Computed values

With ωB97X-D3(BJ), we obtain for the product complex of the gas-phase ligand exchange RuOF4 + TiCl4 → RuOClF3 + TiCl3F (singlet) a S − ΣS(free reactants) at 298 K, 1 bar of -162.0 J/(mol K), an additional inter-reactant Ru–Cl bond distance of 2.39 angstrom, a Mayer bond order of the extra ruthenium–chlorine bond connecting the two reactant fragments of 0.76, an additional inter-reactant F–Ti bond distance of 1.98 angstrom, a Mayer bond order of the extra fluorine–titanium bond connecting the two reactant fragments of 0.43 and an additional inter-reactant O–Cl bond distance of 3.85 angstrom.
Calculations on the reaction Cl* + SiH3* → SiH3Cl (ligand's removal by a reducing agent's fragment; following SiH3Cl → SiH3* + Cl*; the grafted Si is bonded to three Co of the surface) on clean Co(0001) (0.84 nm² simulation cell) with r2SCAN+rVV10 yield a ZPE contribution to the reaction energy, taken to the separated products of 0.04 eV.
Calculations on the recoil ejection of AlF from the surface of rearranged form of amorphous Al2O3 with OH, then modified (added HF: 3.6 per nm²) (kick along the outward normal to the group AlF as a whole with ligands that it shared with its neighbours, which has 5 Al-O and 1 F-Al bonds to the surface and whose Al lies 3.63 Å below the highest atom, 1.11 nm² cell at 0 K) with r2SCAN+rVV10 on r2SCAN geometries (remark: not checked against measurements; a learned potential made the glass) yield a single-point removal energy of neutral AlF with no geometry optimization of 14.30 eV.
Calculations on a metal with a share of the trapped electrons at an O vacancy (charge 0) in amorphous InGaZnO_x (In/Ga/Zn molar ratio 1/3/2) with LAK on r2SCAN geometries (remark: such values missed their lab check; a learned potential made the glass; some sites include a lasting rearrangement of the glass) yield a greatest absolute value of e²qQ/h (C_Q) for ⁷¹Ga among 35 such sites occupied by gallium of 31.0 MHz, a std. dev. (1σ) of abs(C_Q) for ⁷¹Ga over 35 sites where the atom is Ga of 6.4 MHz, a mean magnitude of the ⁷¹Ga quadrupole coupling constant C_Q over the 32 sites bonded to 3 O of 20.0 MHz and a mean magnitude of the ⁷¹Ga quadrupole coupling constant C_Q over the 3 sites bonded to 4 O of 14.2 MHz.
Calculations on Sr replacing Li (Sr_{Li}) in ferroelectric LiNbO3 with HSE06 yield a nearest-neighbour Sr–O distance, charge state +1 of 2.28 angstrom, a displacement of Sr from the lattice site in charge state +1 of 0.48 angstrom, a nearest-neighbour Sr–O distance, charge state 0 of 2.28 angstrom and a displacement of Sr from the lattice site in charge state 0 of 0.52 angstrom.
With r²SCAN, we obtain for an In atom (bonded to 6 O; 2.59 Å from the defect) at interstitial H (charge +1; as a hydroxyl; nearest metals In at 2.5 Å, In at 2.6 Å, In at 2.7 Å, In at 2.8 Å and Zn at 2.9 Å) in amorphous In-Zn-O with In:Zn = 5:1 (remark: such values missed their lab check, which had only other elements; a learned potential made the glass) a ¹¹⁵In C_Q of 101 MHz and an EFG asymmetry parameter η of 0.45.
With PBEsol on HSE06 geometries, we obtain for the N-F pair (N_{O}–F_{O}) in monoclinic O2Zr (charge -1, spin 1/2, on the O site with 4 Zr at a mean 2.21 Å and the O site with 3 Zr at a mean 2.09 Å, about C1 symmetry, nucleus: N with 4 Zr at 2.11 to 2.22 Å, part of the defect, 4.58 Å from the atom with the most spin) an isotropic hyperfine parameter A_iso of ¹⁴N of 0.10 MHz, a ¹⁴N anisotropic hyperfine constant b (A∥ = a + 2b) of 0.10 MHz, a quadrupolar coupling constant C_Q for nitrogen-14 of 0.45 MHz and a local spin population from Voronoi analysis of 0.002 electrons.
Calculations on the reaction Mo(N(CH3)2)4* → Mo(CH3NCH2)(N(CH3)2)3* + H* on Si-terminated tetragonal MoSi2(112) precovered with 4.8 H per nm² (periodic surface cell of 1.65 square nanometres) with rev-vdW-DF2 (remark: this method missed its lab check on clean surfaces' barriers; the surface itself rearranges) yield an E_a from the adsorbed reactant of 0.96 eV.
With transition-state theory on RPBE with PBEsol's prefactor, we obtain for one adsorbed Rh atom on an Hf(0001) substrate (remark: the same calculation in r2SCAN+rVV10 missed its lab check on barriers; the slab's magnetism may be an artefact) a hopping rate per path in the easiest direction at 25 °C of 8.9e+06 s⁻¹, a hopping rate per path in the easiest direction at 100 °C of 1.1e+08 s⁻¹, a hopping rate per path in the easiest direction at 250 °C of 2.1e+09 s⁻¹ and a hopping rate per path in the easiest direction at 400 °C of 1.1e+10 s⁻¹.
Calculations on an H-decorated As vacancy near the Al2O3 interface on the Ga-terminated GaAs(001) surface (GaAs side, 1.7 Å from interface 1, i.e. the upper (001) face of GaAs with cation termination meeting Al2O3) with r²SCAN (remark: one site in one model; a metastable level in HSE06; the passivant doesn't stay bonded at the defect; includes a wider rearrangement of the stack; its depth differs with its charge; the same calculation in HSE06 missed its lab check) yield a +4/+3 CTL relative to the GaAs VBM of 0.09 eV, a +2/+1 CTL relative to the GaAs VBM of 0.20 eV and a +1/0 CTL relative to the GaAs VBM of 0.00 eV.
Calculations on Zn on In's site next to Zr on In's site in bixbyite In2O3 (space group Ia-3) (charge +1, spin 1/2, on the In site with 6 O at a mean 2.19 Å and the In site with 6 O at a mean 2.19 Å, about C1 symmetry, nucleus: Zr with 6 O at 2.06 to 2.19 Å, part of the defect, 6.17 Å from the atom with the most spin) with PBEsol on HSE06 geometries (remark: the isotropic part is numerically unsure by about 3 MHz; the isotropic part lacks core polarization) yield a ⁹¹Zr Fermi contact term A_iso of 0.50 MHz.
With ωB97M-V//r2SCAN+rVV10, we obtain for the reaction Ga* + F* + HI(g) → GaI* + HF(g) at the added Ga atom (originally bonded to 6 F) on GaF3(01-12) with one added GaF3 unit (in-plane supercell area: 2.01 nm2) (remark: not checked against measurements) a reaction energy of the ligand's uptake of -0.54 eV.